Computed values

Cu₂HgSnSe₂Te₂ (space group Fmm2) by LDA → formation energy -0.16 eV per atom
Zr₃N₂ (space group R-3m) by PET-OMat-S (machine-learned potential) → formation energy -1.49 eV per atom
IrPt (space group Pm-3m) by RPA@PBEsol (remark: doubtful: it includes the strain energy of another functional's geometry) → formation energy 0.40 eV per atom
TaCu₂Al (space group Fm-3m) by LDA → formation energy -0.03 eV per atom
ordered Zn₀.₈Cd₀.₂S₀.₄Te₀.₆ (space group Cm) by HSE06 → formation energy -0.70 eV per atom
Pt₃InSb (space group P-6m2) by PBEsol → formation energy -0.25 eV per atom
La₂Rh (space group P-3m1) by rev-vdW-DF2 → formation energy -0.49 eV per atom
VNbC (space group R3m) by HSE06 → formation energy -0.49 eV per atom
CrAu₅ (space group P4/mmm) by r2SCAN+rVV10 (remark: not the ground state; doubtful: it includes the strain energy of another functional's geometry) → formation energy 0.01 eV per atom
AgNbO3 (space group P4mm) by RPA@r2SCAN → formation energy -1.98 eV per atom
Ca₂Cd₃Se₄Te (space group Cm) by optB88-vdW → formation energy -1.11 eV per atom
CaLaAgTe₃ (space group P2₁/m) by r²SCAN → formation energy -1.45 eV per atom
Cs₂AuCl (space group Cmcm) by AM05 (remark: doubtful: it includes the strain energy of another functional's geometry) → formation energy -1.05 eV per atom
NaIrTe2 (space group P-3m1) by RPA@r2SCAN → formation energy -0.60 eV per atom
IrNi2Ag (space group R-3m) by HSE06 → formation energy 0.26 eV per atom
PbCd5S6 (space group R3) by PBEsol → formation energy -0.57 eV per atom
Sn2TiS3Se3 (space group P3m1) by HSE06+D3(BJ) (remark: doubtful: it includes the strain energy of another functional's geometry) → formation energy -0.78 eV per atom
ZrTa₃Ga₂ (space group Fmm2) by WC (remark: doubtful: it includes the strain energy of another functional's geometry) → formation energy -0.30 eV per atom
tribarium tungstate (space group C2/m) by r²SCAN → formation energy -2.91 eV per atom
TiMoGe₂ (space group Imm2) by r²SCAN → formation energy -0.14 eV per atom
HfAgNiCu (space group Pmmm) by r²SCAN → formation energy 0.02 eV per atom
Pb₃SnSe₄ (space group C2/m) by r2SCAN+rVV10 → formation energy -0.61 eV per atom
ordered Mg₀.₅Cd₀.₅SiAs₂ (space group I-4) by PET-MAD-S 1.6 (machine-learned potential) → formation energy -0.30 eV per atom
Sn₂AsTe (space group R-3m) by MACE-MPA-0 (machine-learned potential) → formation energy -0.17 eV per atom